Q: What does rev-vdW-DF2 give for cyclo-C(CH3)CH2CH2CH2CH_ads at the Ir(211) surface?
A: The nearest surface Ir distance from adsorbate C is 2.15 Å, the nearest surface Ir distance from adsorbate H is 1.93 Å, the r_max(C–C), adsorbate-internal bonds is 1.54 Å and the C-H bond length of the adsorbed species is 1.17 Å.